DFT results

| crystal | system | functional | remark | result |
|---|---|---|---|---|
| ferroelectric orthorhombic (Pca2_1) Hf0.5Zr0.5O2(111) sandwiched between short-circuited Rh(111) electrodes | 6 cation planes thick, ordered alloy, fcc Rh strained to fit the film, abrupt single-domain model, polarization counted from cubic fluorite, with 1/2 O removed and 1/2 F added for each outermost cation at its top interface, polarized away from the top interface | RPBE on r2SCAN+rVV10 geometries | the same calculation in HSE06 missed its lab check | electron barrier height for polarization directed away from the interface 1.56 eV; Φn (P pointing toward the interface) 1.95 eV; EF − EV at the interface that the polarisation points away from 2.55 eV; p-type SBH (polarization into the interface) 2.16 eV |
| tin-doped Hf0.5Zr0.5O2 in the polar Pca2_1 phase, Sn on 6.25% of cation sites | (111) film at -2% biaxial strain, one quasi-random Hf15Zr15Sn2O64 cell, uniform polarization reversal with the polar and spacer layers swapping roles | DFT (LDA) | the same calculation in r2SCAN+rVV10 missed its lab check; real films switch at far lower fields | Ec (intrinsic, max. path slope, forward) 11.7 MV/cm; homogeneous-switching coercive field from the path's steepest slope, backward 11.4 MV/cm |
| reaction SiH3N(CH3)2* → N(CH3)2* + SiH3* on Si-terminated MnP-type RhSi(011) (axes b < a < c) precovered with 7.6 Cl per nm² | 1.58 nm² cell | harmonic transition-state theory on optB88-vdW//rev-vdW-DF2 | the same calculation in rev-vdW-DF2 missed its lab check on clean surfaces' barriers; the layer rearranges into a higher form than its reference, and a lower one may exist; may be too fast, as any rise to the separated fragments isn't counted | log₁₀ of the forward rate constant kf (s⁻¹) at 200 °C 7.8; log₁₀ of the forward rate constant kf (s⁻¹) at 300 °C 8.7; log₁₀ of the forward rate constant kf (s⁻¹) at 400 °C 9.3 |
| β-Si3N4(0001) with 6.0 NH2 and 6.0 NH per nm² | band of the symmetric N-H stretch of hydrogen-bonded NH2 bonded to Si (mixed with the N-H stretch of weakly hydrogen-bonded NH bonded to two Si; one mode per cell) at the reacting site after the step N-H* + N-Hf(NH2)3* → (N)2Hf(NH2)2* + NH3 (earlier: HfCl4 binds at N-H and loses Cl as HCl, then NH3 replaces the grafted group's Cl with NH2, releasing HCl (three times)), 1.5 nm² cell | r2SCAN+rVV10 | not checked against measurements; the product may have lower forms | absolute IR intensity A per cell (E-field perpendicular to the surface) 10 km/mol |
| single Sb adatom at an A step (with a square microfacet) of Os(0001) | - | transition-state theory on PBEsol with r2SCAN+rVV10's prefactor | the same calculation in r2SCAN+rVV10 missed its lab check on barriers | rate constant k(25 °C) per path for terrace hops 3e+08 s⁻¹; rate constant k(100 °C) per path for terrace hops 1.7e+09 s⁻¹; rate constant k(250 °C) per path for terrace hops 1.3e+10 s⁻¹; rate constant k(400 °C) per path for terrace hops 4e+10 s⁻¹ |
| aqueous cleavage of the Si-N bond of SiCl(OH)2-NHSiH3 (a cluster model of nitride with leftover Cl) by water (helped by NH3) | 3 further explicit waters, etchant at 1 mol/L, associative path | PBE0-D3(BJ)/SMD//B3LYP-D4 | this method missed its lab check | Gibbs free energy of the product complex relative to the separated reactants at 25 °C -30.7 kJ/mol |
| monolayer WS2 | one impact of a neutral 5 eV Cl atom, incident along the normal, aimed at a point 0.1 Å from the highest W atom, on a line that passes 1.77 Å from S at the top and 1.80 Å from S at the top, slab at 0 K, at the moment of the greatest force on the projectile | r2SCAN molecular dynamics | one trajectory, not a mean | force on the incident particle 8.3 eV/Å; rNN(projectile–S) 2.15 Å; vertical distance of the projectile below the host's top atom (negative above it) -1.25 Å; Ek(projectile) 1.02 eV |
| Si at a subsurface interstitial site of Cu(100) | 1.7 Si atoms/nm², most stable site 2.15 to 4.3 Å deep | RPBE on rescaled rev-vdW-DF2 geometries | the same calculation in rev-vdW-DF2 missed its lab check on pure metals; metastable, as a structure with a displaced host atom lies over 1 eV lower | absorption energy (Si taken from solid Si, negative if exothermic) 2.21 eV; energy relative to the adsorbed state Si* 2.09 eV |